Calculated properties

With RPBE, we obtain for Zn at the Σ5 (001) twist GB in fcc Ir (0.74 nm² per solute atom) (remark: the same calculation in r2SCAN missed its lab check) a segregation energy from a substitutional site in bulk Ir (negative if bound) (most stable site) of -0.37 eV.